Simulation summary

| compound | symmetry | method | highest zone-center phonon frequency of the computed cell [1/cm] |
|---|---|---|---|
| SrMgAuGe2 | I-4m2 | PET-OMat-S (machine-learned potential) | 255.6 |
| Al4Sb3As | Pm-3m | LDA | 238.9 |
| langasite-type Ca3Ga3Si2NbO14 | - | GGA-PBEsol | 973.4 |
| Li2CuRh3S6 | R-3, rhombohedral | HSE | 365.9 |